gas-phase reaction AsH2(SiH3) → AsH2 + SiH3 | PBE0-D3(BJ) | bond dissociation enthalpy at 298 K: 268.7 kJ/mol | reaction entropy at 298 K and 1 bar: 149 J/(mol K)
gaseous Me2C=CH2, name: isobutene | CCSD(T)//ωB97X-D3(BJ) | vertical ionization energy: 9.56 eV | adiabatic ionization energy: 9.19 eV
Al2O3 (amorphous), reaction Al-O + H2S → Al-SH + H-O of one molecule with one Al-O bond, at one 1.82 Å bond picked as typical, with the attacked Al bonded to 5 O, and the leaving O to 3 Al at angles of 118° and 132° to the bond | rev-vdW-DF2 on r2SCAN+rVV10 geometries (remark: the same calculation in r2SCAN+rVV10 missed its lab check on reaction energies; a learned potential made the glass; other bonds change too; the search is unsure in glasses with a metal; the attacked bond doesn't fully break; includes a lasting rearrangement of the glass) | reaction energy (from the free gas and the empty glass, negative if favourable): 3.15 eV
HfO2(-111) (monoclinic, fluorinated, F coverage 18.3 nm⁻²), surface Hf atom (bonded to 4 O and 4 F; 2.7 Å below the adsorbate-free surface's top heavy atom; one of 3 alike) beside intact adsorbed aniline, coverage 0.76 per nm² | r2SCAN ΔSCF on r2SCAN+rVV10 geometries (remark: its lab check passed, but had no case like this; the surface is metastable, as it has a lower form; a bond of the surface opens; less sure for a transition metal in a compound) | core-level Hf 4f7/2 binding-energy shift (relative to the substrate's own line): 0.86 eV | initial-state part of the Hf 4f7/2 shift (relative to the substrate's own line): 0.70 eV | final-state (screening) part of the Hf 4f7/2 shift (relative to the substrate's own line): 0.16 eV
centrosymmetric orthorhombic (Pbcn) Hf0.5Zr0.5O2 with Ti dopants on 6.25% of the metal sites, stress-free, one quasi-random Hf15Zr15Ti2O64 cell | r2SCAN+rVV10 | volume per cation site: 36.18 Å³
CF3⁻ formation through loss of neutral CO in DEA to gaseous CF3CO, parent molecule: trifluoroacetyl radical | PBE0-D3(BJ)//ωB97X-D3(BJ) (remark: not checked against measurements) | thermochemical threshold energy at 0 K: -1.04 eV
Si-terminated bare CoSi2(111) surface (outermost trilayer Si-Co-Si), surface Si atom (bonded to 3 Co, and to Cl and Mo of the adsorbate; 0.3 Å above the adsorbate-free surface's top heavy atom) beside reacted MoCl5 (split into Cl3Mo (on Co and Si), Cl (on Co and Si) and Cl (on Si)), coverage 0.91 per nm² | r2SCAN+rVV10 (remark: other products may be lower) | shortest bond length Si-Co: 2.19 Å | longest bond length Si-Co: 2.42 Å | bond length Si-Cl (to the adsorbate): 2.25 Å | bond length Si-Mo (to the adsorbate): 2.46 Å
amorphous In-Ga-Zn-O (In:Ga:Zn = 2:1:1), O atom (bonded to 1 In and 2 Ga; 3.25 Å from the defect) at an O vacancy (charge 0; the missing O was bonded to 2 In and 1 Ga; nearest metals Ga at 1.6 Å, In at 1.7 Å, In at 2.2 Å, Zn at 3.8 Å and In at 3.9 Å) | HSE06 on r2SCAN geometries (remark: such values missed their lab check; a learned potential made the glass) | quadrupole coupling C_Q of ¹⁷O: 4.78 MHz
Ru (0001), bare, reaction [C4H10O3P]H* + Ru(EtCp)(dmpd) → [C4H10O3P]Ru(EtCp)* + Hdmpd (Ru(EtCp)(dmpd) = (2,4-dimethylpentadienyl)(ethylcyclopentadienyl)ruthenium) at a full inhibitor layer of butylphosphonic acid (bound by BuPO3H2 → PC4H10O3* + ½ H2; 5.7 per nm²), 1.57 nm² cell, gas at 10 Pa | transition-state theory on optB88-vdW//r2SCAN+rVV10 (remark: not checked against measurements; from a constrained structure, not a true saddle; the final products' energy is unknown; the reference layer relaxed to a lower form; with estimated vibrations) | log10 of the net rate per site in s⁻¹, ignoring competing reactions (150 °C): -75.6 | log10 of the net rate per site in s⁻¹, ignoring competing reactions (250 °C): -61.4 | log10 of the net rate per site in s⁻¹, ignoring competing reactions (350 °C): -51.7
amorphous indium-zinc oxide (1:3 In:Zn), O atom (neighbours Zn at 1.89 Å (which has 4 O), Zn at 1.93 Å (4 O), Zn at 1.95 Å (4 O), Zn at 1.96 Å (4 O)), defect-free, quenched sample 4 | r2SCAN (remark: not checked against measurements; a learned potential made the glass) | initial-state O 1s binding-energy shift (relative to its element's mean in the defect-free film): -0.21 eV
amorphous In-Ga-Zn-O (In:Ga:Zn = 3:1:1), O atom (bonded to 4 In; 3.93 Å from the defect) at an O vacancy (charge 0; the missing O was bonded to 3 In; nearest metals In at 1.7 Å, In at 1.8 Å, In at 2.2 Å, In at 3.2 Å and Ga at 3.6 Å) | r2SCAN (remark: not checked against measurements; a learned potential made the glass; with the core hole its sign may differ) | initial-state O 1s binding-energy shift (relative to its element's mean in the defect-free film): 0.02 eV | initial-state O 1s binding-energy shift (relative to the same atom without the defect): -0.01 eV
gas-phase dissociative electron attachment e⁻ + i-C3F7I → CF3CFI + CF3⁻, parent molecule: heptafluoro-2-iodopropane | r2SCAN-D4//ωB97X-D3(BJ) (remark: not checked against measurements) | thermochemical threshold energy at 0 K: 1.86 eV
I in place of one Ti atom 2.8 Å below the Si/Ti-terminated C54-TiSi2(131) surface, axes a < b < c, I relaxes off the site | rev-vdW-DF2 (remark: a host atom moved far off its site; metastable, as a structure with a displaced host atom lies over 1 eV lower) | height of I above the clean surface's top atoms: -2.03 Å | displacement of I from the lattice site: 0.92 Å | distance from I to the nearest Si: 2.62 Å | distance from I to the nearest Ti: 2.66 Å | Bader charge of I: -0.41 e | largest displacement of a host atom: 1.24 Å
intermetallic Lu2Ni2In (space group Cmmm), r2SCAN structure, axes c < a < b | HSE06 | ballistic conductance per area (across the (001) plane): 0.548 ×10¹⁵ S/m² | ballistic conductance per area (across the (100) plane): 0.627 ×10¹⁵ S/m² | ballistic conductance per area (across the (010) plane): 0.312 ×10¹⁵ S/m² | ballistic conductance per area (across the (110) plane): 0.619 ×10¹⁵ S/m² | ballistic conductance per area (across the (101) plane): 0.683 ×10¹⁵ S/m² | ballistic conductance per area (across the (011) plane): 0.557 ×10¹⁵ S/m²
ZrN (zirconium nitride) (space group Fm-3m), W diffusing by the vacancy mechanism, on Zr's site, paired with a vacancy of Zr | RPBE on r2SCAN geometries (remark: not checked against measurements; activation energies built on it missed their lab check) | migration barrier (in all three dimensions): 3.66 eV | top of the highest hop in which the guest moves (above the lowest guest-vacancy pair): 3.66 eV
free-standing monolayer h-BN with a four-atom hole (one N and its three neighbours) whose 6 rim atoms each carry one H, plus one adsorbed Ru atom | HSE06+rVV10 on r2SCAN+rVV10 geometries (remark: the same calculation in r2SCAN+rVV10 missed its lab check) | energy relative to the free atom (at the transition state for passing through): 0.18 eV | energy relative to an adatom on the pristine sheet (at the transition state for passing through): 0.99 eV
bare (111)-oriented aluminum surface, C atom (bonded to 3 H and N; one of 8 alike) of intact adsorbed Hf(NMe2)4, coverage 0.91 per nm² | r2SCAN on r2SCAN+rVV10 geometries | Bader charge of C (ground state): 0.31 e | range of the initial-state C 1s shifts over the like atoms (highest less lowest): 0.31 eV
Si(100)-(2×1) with the dangling bond of every dimer atom saturated by one Cl, N atom (bonded to 2 Si of the surface) of reacted NF3 (split into N (on Si) and 3 × F (on Si)), coverage 0.85 per nm² | r2SCAN ΔSCF on r2SCAN+rVV10 geometries (remark: other products may be lower) | core-level N 1s binding energy (from the vacuum level of the adsorbate-free surface, calibrated to one measured line): 401.29 eV
bare (0001)-oriented cobalt surface, Xe atom (no bond to the surface) of reacted XeF2 (split into Xe (with no bond to the surface) and 2 × F (on Co)), coverage 1.19 per nm² | PBEsol ΔSCF on r2SCAN+rVV10 geometries (remark: its lab check passed, but had no case like this; other products may be lower) | core-level Xe 3d5/2 binding energy (from the Fermi level, calibrated to one measured line): 669.90 eV
layer of B adatoms on the (111) surface of Mo, 1.2 nm² cell | r2SCAN+rVV10//rev-vdW-DF2 (remark: lies above a mixture of thinner and denser layers in rev-vdW-DF2) | mean formation energy per adsorbate (3.3 per nm², against BH3(g) and H2(g)): -1.87 eV | mean formation energy per adsorbate (4.2 per nm², against BH3(g) and H2(g)): -1.87 eV | mean formation energy per adsorbate (5.8 per nm², against BH3(g) and H2(g)): -1.80 eV
one Hf adatom on free-standing 1L 1H-MoS2 with one substitutional Nb (Nb_Mo), at the transition state for passing through | r2SCAN+rVV10 | shortest Hf-Nb distance: 2.86 Å | deformation energy of the sheet: 7.86 eV
amorphous indium-zinc oxide (5:1 In:Zn), In atom (bonded to 5 O; to 6 O without the defect; 2.70 Å from the defect) at an O vacancy (charge +2; the missing O was bonded to 3 In and 1 Zn; nearest metals Zn at 2.5 Å, In at 2.6 Å, In at 2.7 Å, In at 2.7 Å and In at 3.0 Å) | HSE06 on r2SCAN geometries (remark: such values missed their lab check, which had only other elements; a learned potential made the glass) | quadrupole coupling C_Q of ¹¹⁵In: -223 MHz
amorphous InGaZnO4 of low density (5.53 g/cm³), Ga atom (neighbours O at 1.76, 1.86, 1.90 and 2.13 Å; nearest metal Zn at 2.76 Å; 2.57 Å from the defect) at an O vacancy (charge +2; the missing O was bonded to 1 In and 2 Ga; nearest metals In at 2.1 Å, Ga at 2.6 Å, Ga at 2.6 Å, In at 3.3 Å and Zn at 3.4 Å) | HSE06 on r2SCAN geometries (remark: such values missed their lab check; a learned potential made the glass) | quadrupole coupling C_Q of ⁷¹Ga: 44.1 MHz | field-gradient asymmetry η: 0.75
MnP-type NiSi, Si-site Sn | RPBE (remark: not checked against measurements) | relaxation volume: 10.6 Å³ | slope of the formation energy with tensile biaxial strain in the (001) plane: -122 meV/% | slope of the formation energy with tensile strain under uniaxial stress along [100]: -40 meV/%